HSE06 hybrid DFT run on KBiCo2O6 in P312 finished: calculated E_gap = 3.25 eV
r²SCAN+rVV10 run on RbNaZnTe2 in Cmc2_1 finished: mass density = 3.86 g/cc, ΔE vs. competing phases = 74 meV per atom, cohesive energy of the solid = 2.62 eV atom⁻¹
r2SCAN meta-GGA run on thallium formate in Cmcm finished: volume = 15.2 Å3/atom
r²SCAN+D4 run on ZnTe4Cl4 in I-4 finished: volume = 32.5 Å3/atom